DFT results

r²SCAN+rVV10 run on one Se atom on free-standing monolayer 1H-WSe2 with two Se vacancies, one in each face and as close as they can be, at the transition state for passing through (remark: bonds of the sheet break open; changing places with one of the sheet's atoms may be far easier) finished: distance from the midplane of the sheet = 0.00 Å, q_Bader(Se) = -0.67 e, magnetic moment in the PAW sphere of Se = 0.07 Bohr magnetons, distance from the guest Se to the nearest W atom in the sheet = 2.35 Å, displacement of the most displaced sheet atom = 0.74 Å, sheet distortion energy ΔE_dist = 4.68 eV
r²SCAN+rVV10 run on one Zr atom on free-standing monolayer 1H-WS2 with a vacancy of one W and all its six S neighbours, where it lands (remark: this method missed its lab check) finished: distance from the sheet's mid-plane = 0.82 Å
r²SCAN+rVV10 run on one N atom on free-standing graphene with a divacancy, where it lands (remark: bonds of the sheet break open) finished: distance from the midplane of the sheet = 0.00 Å, q_Bader(N) = -1.34 e, magnetic moment in the PAW sphere of N = 0.06 Bohr magnetons, distance from the guest N to the nearest C atom in the sheet = 1.32 Å, displacement of the most displaced sheet atom = 0.26 Å
r²SCAN+rVV10 run on one Sn atom on free-standing monolayer 1H-WS2 with a vacancy of one W and all its six S neighbours, where it lands (remark: this method missed its lab check) finished: distance from the sheet's mid-plane = 0.00 Å
r²SCAN+rVV10 run on free-standing h-BN monolayer with one B vacancy and one Mn adatom, at 4% biaxial tensile strain, where it lands (remark: this method missed its lab check) finished: distance from the sheet's mid-plane = 0.66 Å
r²SCAN+rVV10 run on single K adatom on freestanding 1H-MoS2 monolayer with a vertical O_S + O_S substitutional pair, at the transition state for passing through finished: distance from the sheet's mid-plane = 0.00 Å, q_Bader(K) = 0.67 e, Hirshfeld atomic spin moment, K = 0.04 Bohr magnetons, N↑ − N↓ = 1 Bohr magnetons, shortest potassium–oxygen distance = 2.26 Å, shortest potassium–molybdenum distance = 2.31 Å